First-principles data

Formula & Space group & System & Functional & Result \\
\hline
GaBN$_2$(11$\bar{2}$0) slab & R3m, #160 & film 7.2 angstroms in thickness & HSE06@PBE & calculated smallest direct gap 3.126 eV \\
Cd$_3$ZnSe$_2$Te$_2$ & P3m1, #156 & aluminum on the cadmium site (next to 4 Te), substitution level 1/12 & PET-MAD-S 1.6+D3(BJ) (machine-learned potential) & substitution energy -0.1 eV \\